Calculated properties

Within HSE06, V_C near the interface in SiO2/4H-SiC model 3, with SiO2 on both polar faces (within the 4H-SiC layer, 3.8 Å from its Si-polar (0001) face adjoining SiO2 at interface 1, site bonded to 4 Si) (remark: one site in one model; this method missed its lab check) is found to have a vertical +2-to-+1 level measured from the valence band maximum of 4H-SiC of 1.78 eV, a lattice relaxation energy following the vertical +2 → +1 transition of 0.51 eV, a vertical +1-to-+2 level measured from the valence band maximum of 4H-SiC of 0.64 eV, a lattice relaxation energy following the vertical +1 → +2 transition of 0.63 eV and a configuration-coordinate difference ΔQ between the +2 and +1 charge states of 2.2 amu^½ Å.